First-principles data

* gaseous SnO, name: tin monoxide: binary-encounter-Bethe (BEB) theory on G0W0 levels//ωB97X-D3(BJ) (remark: not checked against measurements) total ionization cross section at an incident electron energy of 12 eV 0.628 Å², total ionization cross section at an incident electron energy of 15 eV 1.59 Å², total ionization cross section at an incident electron energy of 20 eV 3.05 Å², total ionization cross section at an incident electron energy of 30 eV 4.76 Å², total ionization cross section at an incident electron energy of 50 eV 5.98 Å², total ionization cross section at an incident electron energy of 70 eV 6.14 Å²
* gaseous BeO, name: beryllium monoxide: binary-encounter-Bethe (BEB) theory on G0W0 levels//ωB97X-D3(BJ) (remark: not checked against measurements) total ionization cross section at an incident electron energy of 12 eV 0.438 Å², total ionization cross section at an incident electron energy of 15 eV 1.22 Å², total ionization cross section at an incident electron energy of 20 eV 2.23 Å², total ionization cross section at an incident electron energy of 30 eV 3.42 Å², total ionization cross section at an incident electron energy of 50 eV 4.35 Å², total ionization cross section at an incident electron energy of 70 eV 4.53 Å²
* gaseous NbCl5(C2H4), name: pentachloro(ethylene)niobium: binary-encounter-Bethe (BEB) theory on Hartree-Fock orbitals with an ωB97M-V threshold (remark: not checked against measurements) total ionization cross section at an incident electron energy of 12 eV 0.194 Å², total ionization cross section at an incident electron energy of 15 eV 2.14 Å², total ionization cross section at an incident electron energy of 20 eV 7.76 Å², total ionization cross section at an incident electron energy of 30 eV 15.5 Å², total ionization cross section at an incident electron energy of 50 eV 21.9 Å², total ionization cross section at an incident electron energy of 70 eV 23.2 Å²
* gaseous TeF3, name: tellurium trifluoride: binary-encounter-Bethe (BEB) theory on G0W0 levels//ωB97X-D3(BJ) (remark: not checked against measurements) total ionization cross section at an incident electron energy of 12 eV 0.0726 Å², total ionization cross section at an incident electron energy of 15 eV 0.362 Å², total ionization cross section at an incident electron energy of 20 eV 1.67 Å², total ionization cross section at an incident electron energy of 30 eV 4.02 Å², total ionization cross section at an incident electron energy of 50 eV 6.40 Å², total ionization cross section at an incident electron energy of 70 eV 7.30 Å²
* gaseous SbO(OH), name: hydroxooxoantimony: binary-encounter-Bethe (BEB) theory on G0W0 levels//ωB97X-D3(BJ) (remark: not checked against measurements) total ionization cross section at an incident electron energy of 12 eV 0.293 Å², total ionization cross section at an incident electron energy of 15 eV 1.26 Å², total ionization cross section at an incident electron energy of 20 eV 2.97 Å², total ionization cross section at an incident electron energy of 30 eV 5.36 Å², total ionization cross section at an incident electron energy of 50 eV 7.40 Å², total ionization cross section at an incident electron energy of 70 eV 7.92 Å²
* gaseous SnF(OH), name: fluoro(hydroxo)tin: binary-encounter-Bethe (BEB) theory on G0W0 levels//ωB97X-D3(BJ) (remark: not checked against measurements) total ionization cross section at an incident electron energy of 12 eV 0.156 Å², total ionization cross section at an incident electron energy of 15 eV 0.865 Å², total ionization cross section at an incident electron energy of 20 eV 2.36 Å², total ionization cross section at an incident electron energy of 30 eV 4.47 Å², total ionization cross section at an incident electron energy of 50 eV 6.33 Å², total ionization cross section at an incident electron energy of 70 eV 6.87 Å²
* gaseous C2H, name: ethynyl radical: binary-encounter-Bethe (BEB) theory on G0W0 levels//ωB97X-D3(BJ) (remark: not checked against measurements) total ionization cross section at an incident electron energy of 12 eV 0.0312 Å², total ionization cross section at an incident electron energy of 15 eV 0.568 Å², total ionization cross section at an incident electron energy of 20 eV 1.48 Å², total ionization cross section at an incident electron energy of 30 eV 2.82 Å², total ionization cross section at an incident electron energy of 50 eV 3.90 Å², total ionization cross section at an incident electron energy of 70 eV 4.12 Å²
* gaseous CF3NO, name: trifluoronitrosomethane: binary-encounter-Bethe (BEB) theory on G0W0 levels//ωB97X-D3(BJ) (remark: not checked against measurements) total ionization cross section at an incident electron energy of 12 eV 0.0564 Å², total ionization cross section at an incident electron energy of 15 eV 0.246 Å², total ionization cross section at an incident electron energy of 20 eV 0.981 Å², total ionization cross section at an incident electron energy of 30 eV 3.23 Å², total ionization cross section at an incident electron energy of 50 eV 5.94 Å², total ionization cross section at an incident electron energy of 70 eV 7.14 Å²
* gaseous ScOCl, name: chlorooxoscandium: binary-encounter-Bethe (BEB) theory on G0W0 levels//ωB97X-D3(BJ) (remark: not checked against measurements) total ionization cross section at an incident electron energy of 12 eV 0.468 Å², total ionization cross section at an incident electron energy of 15 eV 2.06 Å², total ionization cross section at an incident electron energy of 20 eV 4.21 Å², total ionization cross section at an incident electron energy of 30 eV 6.84 Å², total ionization cross section at an incident electron energy of 50 eV 8.94 Å², total ionization cross section at an incident electron energy of 70 eV 9.43 Å²
* gaseous PCl2(NHMe), name: dichloro(methylamino)phosphine: binary-encounter-Bethe (BEB) theory on G0W0 levels//ωB97X-D3(BJ) (remark: not checked against measurements) total ionization cross section at an incident electron energy of 12 eV 0.584 Å², total ionization cross section at an incident electron energy of 15 eV 2.48 Å², total ionization cross section at an incident electron energy of 20 eV 6.14 Å², total ionization cross section at an incident electron energy of 30 eV 11.2 Å², total ionization cross section at an incident electron energy of 50 eV 15.2 Å², total ionization cross section at an incident electron energy of 70 eV 15.8 Å²
* gaseous iPrOH, name: isopropanol: binary-encounter-Bethe (BEB) theory on G0W0 levels//ωB97X-D3(BJ) (remark: not checked against measurements) total ionization cross section at an incident electron energy of 12 eV 0.102 Å², total ionization cross section at an incident electron energy of 15 eV 0.885 Å², total ionization cross section at an incident electron energy of 20 eV 3.13 Å², total ionization cross section at an incident electron energy of 30 eV 6.69 Å², total ionization cross section at an incident electron energy of 50 eV 9.79 Å², total ionization cross section at an incident electron energy of 70 eV 10.6 Å²
* gaseous IrF2Cl2, name: dichlorodifluoroiridium: binary-encounter-Bethe (BEB) theory on Hartree-Fock orbitals with an ωB97M-V threshold (remark: not checked against measurements; its ionization threshold is unsure) total ionization cross section at an incident electron energy of 12 eV 0.0540 Å², total ionization cross section at an incident electron energy of 15 eV 0.687 Å²